Computed values

1. SrPdGa6 (space group P4/mmm): r²SCAN permittivity at 633 nm (ε1) -4.2, permittivity at 633 nm (ε2) 20